DFT-r2SCAN predicts that a B2 cobalt monoaluminide(110) slab (Pm-3m) (12.0 Å thin film) (remark: doubtful: it includes the strain energy of another functional's geometry) has a γ_surf of 2.40 J/m2.
DFT-PBEsol predicts that a L12 Fe3Ga(111) slab (Pm-3m) (4.2 Å thin film) has a γ_surf of 2.14 J/m2.